Calculations on Cs2SeS2 (Cmc21) with DFT (r2SCAN) yield a formation energy of -1.0 eV/atom. Calculations on a neutral O vacancy (site 2 of 3) in BaV2O6 (C2/m) (27-atom cell) with PBEsol+U yield a net spin moment of the cell of 2 μB and a largest spin moment on one atom of 0.824 μB. Calculations on actinium oxychloride (P4/nmm) with hybrid DFT (HSE06) yield a theoretical smallest direct gap of 5.904 eV. With HSE03, we obtain for Mo$_{3}$Ta$_{4}$(0001) (R$\bar{3}$m) (13.1 Å thin film) a work function of 3.7 eV. With DFT-PBEsol, we obtain for half-Heusler NiTiGe a mean electron effective mass of 0.90 m_e. Calculations on ordered Pt$_{2}$ZnIn$_{0.5}$Ga$_{0.5}$ (Amm2) with DFT-PBEsol yield a formation energy of -0.5 eV/atom. Calculations on Pd$_{2}$V$_{2}$C(10$\bar{1}$1) (R$\bar{3}$m) (9.8 Å thin film) with DFT-PBEsol yield a work function of 4.4 eV. Calculations on a Ga$_{\mathrm{In}}$ center (site 2 of 3) in In$_{3}$P$_{2}$As (P$\bar{4}$m2) (1 out of 24) with MACE-MPA-0 (machine-learned potential) yield a substitution energy of -0.2 eV. With DFT-PBEsol, we obtain for K$_{5}$HBr$_{4}$ (I4/mmm) an elastic constant C33 of 34.90 GPa, an elastic constant C44 of 5.39 GPa, a Poisson's ratio (Hill average) of 0.265, a longitudinal speed of sound in a polycrystal of 3.189 km/s, a transverse speed of sound in a polycrystal of 1.802 km/s and an elastic Debye temperature of 185.1 K. With r²SCAN+D3(BJ)-ATM, we obtain for Nb substituting for Si (site 2 of 5) in 15R-SiC (R3m) (1 in 20) a net spin moment of the cell of 0.970 μB and a largest spin moment on one atom of 0.424 μB. Calculations on CoMgAs(110) (Pnma) (6.7 Å thin film) with DFT (r2SCAN) (remark: doubtful) yield a mean distance to the nearest neighbour of 2.406 Å, a distance between the film's outermost nuclei of 6.673 Å and a shortest distance between two atoms of 2.221 Å. Calculations on VTaGe (Pnma) with PET-OMAD-S (machine-learned potential) yield a shear modulus (Hill average) of 95.14 GPa, a Young's modulus (Hill average) of 244.9 GPa and a Poisson's ratio (Hill average) of 0.287.